r²SCAN on HSE06 geometries run on zincblende BN, carbon dopant on a nitrogen site neighboring an oxygen dopant on a nitrogen site (C_N–O_N), charge +1, spin 1/2, about C1 symmetry, nucleus: B with 3 N at 1.53 to 1.54 Å and 1 C at 1.72 Å, 1.72 Å from the atom with the most spin finished: ¹¹B quadrupolar coupling constant C_Q = 0.75 MHz, atomic spin population (Voronoi partitioning) = 0.113 electrons